DFT results

r2SCAN on r2SCAN+rVV10 geometries run on bare CoSi2(111), ending in a Si-Co-Si trilayer, surface Si atom (bonded to 3 Co and 2 Si, and to O of the adsorbate; level with the adsorbate-free surface's top heavy atom) beside reacted SOCl2 (split into OS (on Co and Si) and 2 × Cl (on Co and Si)), coverage 0.91 per nm² (remark: other products may be lower) finished: Bader effective charge of silicon in the ground state = 1.18 e, Bader charge of Si with the core hole (hole charge included) = 0.35 e
DD-PBE0 run on N_O in low-density a-InGaZnO4 (5.53 g/cm³), at an O site originally bonded to Ga at 1.88 Å, Zn at 1.99 Å, Ga at 2.02 Å, In at 2.31 Å, Fermi level at the conduction band minimum, against ½N2 and ½O2 (remark: a learned potential made the glass; not checked against measurements, and a related check on crystals missed; a single hole may be bound too weakly; one site in one model) finished: formation energy at charge 0 = 4.90 eV
DFT-LDA run on anatase TiO2, (112) film at -2% biaxial strain, space group C2/c, the ideal anatase cell's axes a ≤ b, single domain at 0 K and fixed strain (remark: the same calculation in r2SCAN+rVV10 missed its lab check) finished: smallest eigenvalue of the static dielectric tensor = 25.6, median eigenvalue of the static permittivity tensor εs = 46.6, maximum principal static relative permittivity = 54.7
PBE0-D3(BJ) run on the gas-phase reaction Sn(OEt)2 → SnH(OEt) + MeCHO (remark: not checked against measurements; the saddle lies below the separated products) finished: one-step enthalpic barrier at 298 K = 119.5 kJ mol⁻¹, ΔS‡ (298 K, 1 bar), one step = -4 J/(mol K)
harmonic transition-state theory on RPBE//rev-vdW-DF2 run on MoCl5* + Si* -> MoCl4* + SiCl* step on the Si-terminated Mo5Si3(110) slab (remark: a bond is so stretched that an adsorbate may be little more than its pieces; further bonds break past the saddle) finished: log10 of the backward rate constant in site⁻¹ s⁻¹ at 300 °C and unit coverages = -7.5
r²SCAN run on GaSb [F-43m], C on Sb's site at the coherent twin boundary on (111), a rotation twin, charge -1 finished: carbon Bader net charge at the nearest site to the fault plane = -1.38 e, nearest-neighbour distance of C at the site closest to the fault plane = 2.07 Å, Bader charge of C far from the fault = -1.38 e, shortest bond length of C in the bulk-like region away from the fault = 2.071 Å
harmonic transition-state theory on optB88-vdW//rev-vdW-DF2 run on reaction Ir(Me-amd)* + O* → Ir* + CH3NC(CH3)(O)NCH3* on Ir(111), Me-amd: N,N'-dimethylacetamidinate (remark: the same calculation in rev-vdW-DF2 missed its lab check on barriers; the saddle is only one stage's, and another may be higher; DFT didn't follow the whole path) finished: log10 of the forward rate constant in s⁻¹ at 200 °C, per site at unit coverages = -6.0, log10 of the forward rate constant in s⁻¹ at 300 °C, per site at unit coverages = -3.1, log10 of the forward rate constant in s⁻¹ at 400 °C, per site at unit coverages = -1.1, log10 of the backward rate constant in site⁻¹ s⁻¹ at 300 °C and unit coverages = 9.1
r2SCAN + a Boltzmann size-effect model run on YRu2Si2 [I4/mmm], (101) top surface, current along [010], single crystal with fully diffuse surfaces (remark: not checked against measurements; its bulk resistivity comes from a calculation that missed its lab check) finished: film resistivity ρ at t = 5 nm, T = 295 K = 39.0 μΩ-cm, film resistivity ρ at t = 10 nm, T = 295 K = 28.6 μΩ-cm, film resistivity ρ at t = 20 nm, T = 295 K = 23.2 μΩ-cm
GGA-PBEsol run on polar orthorhombic Hf0.5Zr0.5O2 (space group 29) with cation-site Gd at 6.25% and compensating O vacancies on 1.56% of the O sublattice, clamped to the polar phase's (001) plane at -2% biaxial strain, in its own lowest orientation, one quasi-random Hf15Zr15Gd2O63 cell (remark: not checked against measurements) finished: minimum pseudocubic lattice parameter = 4.951 Å, intermediate edge length of the pseudocubic cell = 5.154 Å, longest pseudocubic lattice constant = 5.281 Å
HSE run on interstitial H atom near the interface of a SiO2 layer on Si(110), 2.2 Å into the Si from interface 1, bonded to 2 Si at charge +1, bonded to 1 Si at charge -1 (remark: one site in one model) finished: net spin magnetic moment in charge state +1 = 0.00 Bohr magnetons, length of the shortest bond formed by the H atom, with Si, charge state +1 = 1.598 Å, intrinsic atomic orbital (IAO) partial charge of H in charge state +1 = -0.15 e
r2SCAN+rVV10 run on isolated slab with 2 metal-atom layers built from bulk P42/nmc HfO2 in the (001) orientation, indexed on a 3.6 × 3.6 × 5.2 Å cell, with 2 × (O replaced by 2 F) on each face per 25 Å² cell (remark: not checked against measurements; the film left that phase as it relaxed, and what it became depends on the search; the k-mesh can miss a band edge) finished: IP (average of both sides) = 8.04 eV, electron affinity E_vac − EC (avg. of both sides) = 2.72 eV, calculated bandgap energy (counting any surface states) = 5.33 eV
HSE06 + Boltzmann transport with a constant mean free path run on Lu3Ni8Al [P6_3/mmc, no. 194], r2SCAN structure (remark: the same calculation in r2SCAN missed its lab check) finished: ordinary Hall coefficient R0 at 295 K in a weak field parallel to a (negative for electron-like carriers) = 0.213 ×10⁻¹⁰ m³/C, 295 K low-field ordinary Hall coefficient (B along c, electrons negative, holes positive) = 7.23 ×10⁻¹⁰ m³/C, orientation-averaged normal Hall coefficient at 295 K (low field, negative for n-type conduction) = 2.55 ×10⁻¹⁰ m³/C
scalar-relativistic MP2 run on isolated neutral H–B atom pair, lowest electronic state found, relative to the separate atoms (remark: not checked against measurements) finished: E_int at R = 0.25 Å = 112.6 eV, E_int at R = 0.3 Å = 80.65 eV, E_int at R = 0.35 Å = 58.71 eV, E_int at R = 0.4 Å = 42.95 eV, E_int at R = 0.45 Å = 31.34 eV, E_int at R = 0.5 Å = 22.66 eV
r2SCAN-D4//ωB97X-D3(BJ) run on gaseous Si(nPr)F2, name: difluoro(propyl)silicon (remark: this method's mean absolute error is over its lab check's limit) finished: adiabatic electron affinity (AEA) = 1.44 eV
r2SCAN+rVV10 run on hydrogen-containing amorphous carbon (36 at.% H, cell formula C96H54), one Ar atom, at one cell's bottleneck, in a ring of 21 C atoms, centred 1.32 Å from the nearest atom of the undisturbed glass, closest contact Ar to H 2.17 Å (remark: not checked against measurements; the glass is a bond-switching model) finished: activation energy for permeation, from the gas phase to the top of the easiest path through the glass = 1.72 eV, energy barrier for diffusion along the easiest path through the glass (highest point minus lowest-energy site) = 2.05 eV, zero-point vibrational energy correction to the permeation barrier height = 0.03 eV
r2SCAN+rVV10//rev-vdW-DF2 run on surface reaction CH2OH(a) → CH2(a) + OH(a) over Si-terminated PtSi(011) (axes b < a < c) (remark: the same calculation in rev-vdW-DF2 missed its lab check) finished: forward barrier Ea,fwd, referenced to the adsorbed reactant = 0.61 eV